Calculated properties

TiSi2O6 in C222, 4 GPa
functional: PBE
remark: doubtful
me*: 2.89 m_e

AlB2P2As in Imm2, -2% uniaxial strain along [010]
functional: PBEsol
theoretical energy gap: 0.18 eV

Cd2SSe in Amm2
functional: rVV10
density: 5.749 g cm⁻³
average nearest-neighbour interatomic distance: 2.718 Å
cell length a: 3.943 Å
b: 3.876 Å
c: 12.70 Å
mean bond length between the Cd site and its 5 nearest neighbours: 2.780 Å

MgZn3S2Se2 in Pm
functional: HSE06+D3(BJ)
theoretical Eg (direct): 2.708 eV

Zn4InScO7 in P63/mmc, (0001) biaxial strain, ε = +3%
functional: r2SCAN
theoretical energy gap: 1.68 eV

BaSrO2 in R-3m
functional: r2SCAN
lowest optical-branch frequency at the BZ center (negative for an imaginary mode): 77.36 cm⁻¹
one-third of the trace of the high-frequency dielectric tensor: 3.739

GeInSbSe4 in R3m
functional: r2SCAN
remark: doubtful: it includes the strain energy of another functional's geometry
E_f: -0.19 eV atom⁻¹

Ti8C5 in R-3m
functional: MACE-MPA-0 (machine-learned potential)
average volume per atom: 12.4 A^3/atom